First-principles data

* low-density a-InGaZnO₄ (ρ = 4.75 g/cm³), O atom (bonded to 1 In, 1 Ga and 1 Zn; to 2 In, 1 Ga and 1 Zn without the defect; 2.68 Å from the defect) at interstitial H (charge -1; as a hydroxyl; nearest metals Ga at 2.5 Å, Zn at 2.5 Å, Ga at 2.9 Å, Zn at 2.9 Å and Zn at 3.2 Å): HSE06 on r2SCAN geometries (remark: such values missed their lab check; a learned potential made the glass; metals trap two of the electrons, and in HSE06 such forms are almost never as stable as charge +1; includes a lasting rearrangement of the glass) ¹⁷O quadrupole coupling C_Q (eQV_zz/h) 4.94 MHz
* interstitial oxygen impurity at the 31° asymmetrical (5̄ 3̄ 4)/(3̄ 2 1) boundary in CuAl₂ (θ phase), site ranked 2 of 88 by stability with a machine-learned interatomic potential (1 = most stable), 0.91 solute atoms/nm²: RPBE (remark: not checked against measurements) energy change on segregation from the most stable site in bulk CuAl₂ (negative for binding) -0.04 eV
* electron-induced heterolytic dissociation Rh(CO)(N₂) → Rh(CO)⁻ + N₂⁺ in the gas phase: PBE0-D3(BJ)//ωB97X-D3(BJ) (remark: not checked against measurements) 0 K thermochemical threshold energy 15.43 eV
* amorphous gallium-zinc oxide (2:1 Ga:Zn), O atom (bonded to 2 Ga and 2 Zn at 1.86 to 2.06 Å), melt-quench model no. 2, without defects: r2SCAN with semicore states (remark: such values missed their lab check; a learned potential made the glass; the sign means little, as η is near 1) ¹⁷O quadrupole coupling C_Q (eQV_zz/h) -2.53 MHz
* Si₄₀C₄₄H₆₀ model of a-SiC:H at 42 at% H, one HF molecule, bottleneck geometry for a single cell: centre to nearest atom of the empty glass 1.34 Å, shortest guest–glass separation H···H 1.24 Å: r2SCAN+rVV10 (remark: the glass is a bond-switching model) hop length d over the migration barrier 2.9 Å, maximum net host-atom displacement Δr_max for the jump 1.4 Å, migration energy E_m for that individual jump from its shallower side, computed with coarser settings 0.05 eV, ΔE‡ for that one hop from the deeper to the shallower site (coarser settings) 0.53 eV
* reaction Sc(MeCp)3* → Sc(MeCp)2* + (MeCp)* on Al/Sc-terminated Al3Sc(111): r2SCAN+rVV10//rev-vdW-DF2 (remark: the same calculation in rev-vdW-DF2 missed its lab check; only an estimate, as no saddle converged) energy barrier for the surface reaction from the adsorbed initial state 0.86 eV, transition-state energy referenced to the vapor-phase reactant -0.78 eV
* electron-induced heterolytic dissociation Ni(CO)₂(N₂) → Ni(CO)₂⁻ + N₂⁺ in the gas phase: r2SCAN-D4//ωB97X-D3(BJ) (remark: not checked against measurements; the double hybrid and the other functionals disagree) 0 K thermochemical threshold energy 15.66 eV
* Li–Sr pair (neutral atoms, isolated), lowest-energy state found, μ > 0 for Sr(δ+) polarity: scalar-relativistic r2SCAN dipole moment function μ(R) at R = 0.8 Å 1.92 D, dipole moment function μ(R) at R = 0.9 Å 2.73 D, dipole moment function μ(R) at R = 1 Å 3.43 D, dipole moment function μ(R) at R = 1.1 Å 3.94 D, dipole moment function μ(R) at R = 1.2 Å 4.24 D, dipole moment function μ(R) at R = 1.3 Å 4.35 D
* the gas-phase dissociation NiCpH⁺ (rearranged) → NiH + Cp⁺: ωB97M-V//ωB97X-D3(BJ) (remark: not checked against measurements; unsure, as CCSD(T) disagrees) energy change on dissociation at 0 K 4.07 eV
* clean (0001) surface of ruthenium, reaction [C2H3O2]* + MoCl5 → Cl* + [C2H3O2]MoCl4* at a full inhibitor layer of acetic acid (bound by AcOH → C2H3O2* + ½ H2; 7.6 per nm²), less one molecule per cell,, in-plane cell area 1.57 nm², pressure of the gas 10 Pa: transition-state theory on optB88-vdW//r2SCAN+rVV10 (remark: not checked against measurements; from a constrained structure, not a true saddle; the adsorbed precursor is ionized, so this holds only at about one per cell; the product can fall back, so it assumes a further step that takes 1 s; the top may be a constrained point on the way into the layer; with estimated vibrations) log10 of the net rate per site in s⁻¹ at 250 °C, ignoring competing reactions 1.5, log10 of the net rate per site in s⁻¹ at 400 °C, ignoring competing reactions 0.2, log10 of the net rate per site in s⁻¹ at 550 °C, ignoring competing reactions -2.4
* fluorinated m-HfO₂(1̄11) with 18.3 F/nm², reaction Hf* + 4 F* + 2 CH3OH(g) → Hf vacancy + HfF2(OCH3)2(g) + 2 HF(g) at a top Hf atom (originally bonded to already come out onto the surface, 6.3 Å from its site, and has 6 F), rebuilt surface, 1.31 nm² simulation cell: HSE06-D3(BJ)//r2SCAN+rVV10 (remark: r2SCAN+rVV10 missed its lab check on which materials etch; the surface has many rebuilt forms, and lower ones may exist; the surface is metastable, as it has a lower form) net reaction energy per atom removed 3.36 eV
* Rh–Xe pair (neutral atoms, isolated), b = 0 trajectory on the lowest electronic state found, as a function of relative translational energy: scalar-relativistic Hartree-Fock (remark: not checked against measurements) r_min(E = 1000 eV) 0.723 Å, r_min(E = 3000 eV) 0.521 Å